Mn3PtAs in P-4m2 by TPSS => density of states N(E) averaged over approximately E_F ± 0.4 eV 0.597 states/eV per atom, largest local spin magnetic moment μ_spin 3.774 μ_B
α-AgF2 in Pbca, +3% biaxial strain in the (001) plane, other dimensions held by rev-vdW-DF2 => density of states N(E) averaged over approximately E_F ± 0.4 eV 0.502 states/eV per atom, E_strained − E_unstrained 9.485 meV atom⁻¹, average in-plane stress (σ_xx + σ_yy)/2 (tensile > 0) 3.863 GPa
HgCr2S4 in Fd-3m, -1% uniaxial strain along [110] by DFT-PBEsol => density of states N(E) averaged over approximately E_F ± 0.4 eV 0.247 states/eV per atom, degree of spin polarisation around E_F 86.81 %, largest local spin magnetic moment μ_spin 2.862 μ_B, E_strained − E_unstrained 0.584 meV atom⁻¹, σ_uniaxial (tensile > 0) -0.891 GPa; vs experiment: unstrained HgCr2S4 (Fd-3m): ordered moment = 2.71 μB (for Cr, 4.2 K)
NbW3S8 in Cmcm by GFN1-xTB (tight binding) => density of states N(E) averaged over approximately E_F ± 0.4 eV 0.383 states/eV per atom, E − E(Pmm2 ordering) 2.555 meV atom⁻¹